DFT results

RbKTlFeO4 [No. 82] / rSCAN (remark: not the ground state) / largest single-site spin moment (m_max) 3.893 Bohr magnetons
ScPt3Ga3 [R-3], neutral Sc vacancy, 28-atom cell, from the pure elements / PBEsol / defect formation energy 3.30 eV
BaMgGa3, film with its surfaces parallel to the (100) planes, thickness ~14 Å, Sn replacing the outermost Ga atoms / r²SCAN / average DOS within approximately ±0.2 eV of the Fermi level 0.333 states/eV per atom
Zr2Co2Cu(100) [No. 127], 13.2 Å thin film / HSE12s (remark: doubtful: it includes the strain energy of another functional's geometry) / surface energy per unit area 2.01 J/m²
CdTiO3 [Pmc21], V substituting for Ti, 1 in 8 / LDA / total spin magnetic moment of the cell 1 Bohr magnetons / largest single-site spin moment (m_max) 0.940 Bohr magnetons
WRh8 [No. 139] / r²SCAN / average DOS within approximately ±0.2 eV of the Fermi level 0.919 states/eV per atom
Sc4Zr5 [No. 139], Mo atom occupying a Zr lattice site (next to 4 Sc and 8 Zr), substituted fraction x = 1/15 / r2SCAN+SOC / average DOS within approximately ±0.4 eV of the Fermi level 1.366 states/eV per atom
In4BiTe2 [No. 141], Cl atom occupying a Te lattice site, substituted fraction x = 1/8 / WC (remark: doubtful: it includes the strain energy of another functional's geometry) / ΔE_sub -0.59 eV
InGaSe3(010) [No. 9], 11.9 Å thin film / PBEsol / computed bandgap energy 1.20 eV
SrAgCu, film with its surfaces parallel to the (11-20) planes, thickness t ≈ 11 Å / r²SCAN / work function 3.11 eV
6R-tantalum disulfide, Lu atom occupying a Ta lattice site (site 1 of 2), substituted fraction x = 1/8 / r2SCAN+D3(BJ) / average DOS within approximately ±0.4 eV of the Fermi level 0.420 states/eV per atom
VWMoRu [No. 216], Hf atom occupying a vanadium lattice site, substituted fraction x = 1/8 / r²SCAN / average DOS within approximately ±0.4 eV of the Fermi level 0.881 states/eV per atom